{"formula": "Sr3V(BO3)3", "sg": "R-3", "case": "at 300 K", "xc": "r2SCAN+U", "phonon frequency at 50% of cumulative κ_lat (grain size 100 nm) [cm^-1]": 61, "phonon frequency at 90% of cumulative κ_lat (grain size 100 nm) [cm^-1]": 193}
{"formula": "MgOSc3", "sg": "Pm-3m, #221", "xc": "r2SCAN", "temperature coefficient of resistivity at 300 K [% per K]": 0.40, "electrical resistivity at 77 K [uOhm cm]": 2.4, "ρ_wire (8 nm, 300 K, best of three axes) [uOhm cm]": 57, "current-weighted electron mean free path at 300 K [nm]": 8.1, "Drude scattering time τ at 300 K [fs]": 22, "carrier thermal conductivity at 300 K according to the Wiedemann–Franz law [W/m·K]": 26}
{"formula": "Ag2CdSiSe3S", "sg": "Cm", "xc": "r2SCAN + spin-orbit coupling", "remark": "The undoped crystal's own electrons and holes change the coefficient by 10 μV/K or more up to 10¹⁸ per cm³ at 900 K, and the second set's often at heavier doping and lower temperature too. Those values hang on the gap, and on giving electrons and holes the same relaxation time. r2SCAN usually makes a gap too narrow. HSE06 gives these bands a gap of 1.51 eV", "intrinsic σ/τ at 600 K [×10¹⁸ per Ω m s]": 0.00060, "intrinsic σ/τ at 900 K [×10¹⁸ per Ω m s]": 0.023}
{"formula": "Ca3Al2N4", "sg": "P21/c", "xc": "HSE06", "electronic part of the relative permittivity (εel)": 4.83, "refractive index": 2.20, "double refraction": 0.046, "below-bandgap Fresnel reflectance": 0.140, "clamped-ion polarisability [Å³ per formula unit]": 16.3}
{"formula": "Ba2N8Si5", "sg": "Pmn2_1, #31", "xc": "r2SCAN", "Ba root mean square displacement (1D RMSD) at 0 K [Å]": 0.035, "Si root mean square displacement (1D RMSD) at 0 K [Å]": 0.038, "N root mean square displacement (1D RMSD) at 0 K [Å]": 0.052}
{"formula": "GeTe2", "sg": "I-42d, #122", "case": "temp. 600 K", "xc": "r2SCAN+rVV10", "50% thermal conductivity accumulation frequency [cm^-1]": 29, "90% thermal conductivity accumulation frequency [cm^-1]": 80}
{"formula": "O5PSb", "sg": "C2/c, #15", "xc": "r2SCAN", "band center of the strongest IR absorption [cm^-1]": 1055, "absolute infrared intensity of the most intense band [km/mol]": 1563, "total infrared intensity [km/mol]": 5767, "highest polar LO phonon frequency [cm^-1]": 1201}
{"formula": "diamond cubic Si", "sg": "Fd-3m", "case": "electrons", "xc": "HSE06 + spin-orbit coupling", "(PF/τ)_max (300 K) [×10¹⁰ W/(m K² s)]": 16, "(PF/τ)_max (600 K) [×10¹⁰ W/(m K² s)]": 58, "(PF/τ)_max (900 K) [×10¹⁰ W/(m K² s)]": 110}